V2AuC (vanadium gold carbide) (R-3m)
functional: DFT (r2SCAN)
V 3d electron count per atom (filled states): 3.9
centroid of the occupied V 3d PDOS (EF = 0): -2.56 eV
Au 5d electron count per atom (filled states): 9.6
centroid of the occupied Au 5d PDOS (EF = 0): -4.85 eV
C 2p electron count per atom (filled states): 3.3
centroid of the occupied C 2p PDOS (EF = 0): -4.63 eV

Ho3TaO7 (holmium tantalum oxide) (C222_1)
functional: DFT (r2SCAN)
compression modulus: 157 GPa

La2IrCuSn4 (Amm2)
functional: DFT (r2SCAN)
lightness (L*): 75
a* coordinate in CIELAB color space: 3
b*: 1
metric chroma C*ab: 3

SrCo2O4 (strontium cobalt oxide) (Pmmn)
functional: r2SCAN+U
single-crystal elastic constant C44: 52.4 GPa
single-crystal elastic constant C55: 111 GPa
single-crystal elastic constant C66: 27.1 GPa

Ba2Sr intermetallic (I4/mmm)
functional: DFT (r2SCAN)
volumetric mass density: 3.13 g/cm^3

BiUTiO6 (bismuth uranium titanium oxide) (P-31c)
functional: r2SCAN+U
modulus of the U atomic spin moment with SO coupling: 0.83 μ_B
net spin moment μS from a spin-orbit calculation: 0.93 μB per formula unit

Ca2Cu4Ga3Ge (calcium copper gallium germanide) (P-4m2)
functional: DFT (r2SCAN)
intensity reflection coefficient at 450 nm: 61 %
intensity reflection coefficient at 550 nm: 72 %
intensity reflection coefficient at 633 nm: 76 %
intensity reflection coefficient at 650 nm: 76 %

SrLaMnFeO6 (Cm)
functional: r2SCAN+U
Mn magnetic moment: 2.78 μ_B
Fe magnetic moment: 3.91 μ_B

Mg2(BO3)F (R-3c)
functional: DFT (r2SCAN)
magnitude of e²qQ/h at the B site: 2.64 MHz
highest-frequency B NQR line: 1.32 MHz
principal EFG component Vzz at the O site: 5.86 ×10²¹ V/m²
EFG asymmetry parameter η at the O site: 0.82
magnitude of e²qQ/h at the O site: 3.63 MHz
highest-frequency O NQR line: 0.989 MHz

YNi5Ge2 (yttrium nickel germanide) (Immm)
functional: DFT (r2SCAN)
unscreened free-electron (Drude) plasma energy: 3.16 eV
smallest principal Drude plasma energy ħω_p: 2.81 eV
position of the lowest plasmon resonance: 16.85 eV
−ε′/ε″ (633 nm): 0.48
solar absorptance of an opaque sample: 38 %
T_vis of a 10 nm film: 29 %

PtZnSn (Pnma)
functional: DFT (r2SCAN)
density of states at the Fermi level with spin-orbit coupling: 0.37 per eV per atom

Sc4MgZn5 (P4/mmm)
functional: DFT (r2SCAN)
lightness (L*): 78
a* coordinate in CIELAB color space: 1
b*: 3
metric chroma C*ab: 3

Tl2UPu2S6 (thallium uranium plutonium sulfide) (C2/m)
functional: r2SCAN+rVV10
electron eff. mass (14° off the (100) normal): 4.0 m_e
electron effective mass along the b axis: 4.7 m_e
me* at 14° from c: 12 m_e

Sr3Rh2 intermetallic (Cmmm)
functional: DFT (r2SCAN)
distance between nearest rhodium atoms: 2.45 Å
nearest-neighbour Sr–Rh distance: 3.03 Å

Y2MnGe4O12 (Cmme)
functional: r2SCAN+U
magnetic moment: 0.0 Bohr magnetons per atom

BaSr2Po3 (P-3m1)
functional: r2SCAN+rVV10
magnitude of e²qQ/h at the Sr site: 2.26 MHz
highest-frequency Sr NQR line: 0.376 MHz

TiNb3Ir4 intermetallic (P4/mmm)
functional: DFT (r2SCAN)
imaginary part of the interband dielectric function at 3 eV: 26
imaginary part of the interband dielectric function at 5 eV: 14

Sc7CBr12 (R3)
functional: r2SCAN+rVV10
electron DOS effective mass: 6.2 m_e
CB effective density of states at 300 K: 3.9e+20 cm^-3
splitting between the lowest CB and the next like-spin CB: 0.00 eV
hole effective mass: 9.4 m_e
hole DOS effective mass: 4.9 m_e
NV (300 K): 2.8e+20 cm^-3

Ce(AsO4)F (Pnma)
functional: DFT (r2SCAN)
hydrostatic bulk modulus: 98.2 GPa

C24H22CuN4O8 (P-1)
functional: r2SCAN+rVV10
mh at 2° to [100]: 29 m_e

PtAsTe (P2_13)
functional: DFT (r2SCAN)
remark: metallic, and in good metals electrons carry most of the heat
Pugh's ratio B/G: 2.46
speed of sound (longitudinal): 4.15 km s⁻¹
vt: 2.13 km s⁻¹
average sound speed v_avg: 2.39 km s⁻¹
θ_Debye: 256 K
minimum lattice contribution to the thermal conductivity: 0.61 W/m·K

AgBi2PdO6 (silver bismuth palladium oxide) (R3)
functional: DFT (r2SCAN)
principal EFG component Vzz at the Ag site: 2.69 ×10²¹ V/m²
EFG asymmetry parameter η at the Ag site: 0.00

Rh2IrPt intermetallic (R-3m)
functional: DFT (r2SCAN)
density of states at the Fermi level with spin-orbit coupling: 1.25 per eV per atom
cohesive energy with SOC: 5.55 eV per atom

Y2Cu2Ga intermetallic (Immm)
functional: DFT (r2SCAN)
average Bader charge of Y: 1.53 e
average Bader charge of Cu: -1.05 e
average Bader charge of Ga: -0.96 e

MgInNpCl6 (magnesium indium neptunium chloride) (P-31c)
functional: r2SCAN+rVV10 shifted to the HSE06 gap
static index of refraction (electronic only): 1.76
ion-clamped dielectric constant: 3.10
n(589 nm): 1.79
static electronic birefringence: 0.032
birefringence at 589 nm: 0.035
Abbe's number: 33

Tl2PuF6 (thallium plutonium fluoride) (P4_2/mnm)
functional: r2SCAN shifted to the HSE06 gap
static index of refraction (electronic only): 1.61
ion-clamped dielectric constant: 2.59
n(589 nm): 1.63
static electronic birefringence: 0.024
birefringence at 589 nm: 0.024
Abbe's number: 37

W3Mo3Al2 intermetallic (R32)
functional: DFT (r2SCAN)
W 5d electron count per atom (filled states): 5.0
centroid of the occupied W 5d PDOS (EF = 0): -2.87 eV
Mo 4d electron count per atom (filled states): 5.3
centroid of the occupied Mo 4d PDOS (EF = 0): -2.80 eV
Al 3p electron count per atom (filled states): 2.3
centroid of the occupied Al 3p PDOS (EF = 0): -3.54 eV

Nb4W3 intermetallic (R-3m)
functional: DFT (r2SCAN)
cell volume per atom: 17 A^3/atom

K2AmP4O12 (I-4)
functional: hybrid DFT (HSE06)
computed minimum direct energy gap: 2.03 eV

Zn2VO(PO4)2 (I4cm)
functional: r2SCAN+U
O 2p electron count per atom (filled states): 5.1
occupied O 2p band center relative to the valence band maximum: -4.02 eV

KCeAuS3 (potassium cerium gold sulfide) (Cmcm)
functional: r2SCAN+rVV10
hole effective mass along the a axis: 0.79 m_e
m*h,∥c: 2.6 m_e

GdWO4Br (P-1)
functional: r2SCAN shifted to the HSE06 gap
static index of refraction (electronic only): 1.95
ion-clamped dielectric constant: 3.82
n(589 nm): 2.00
static electronic birefringence: 0.114
birefringence at 589 nm: 0.125
Abbe's number: 32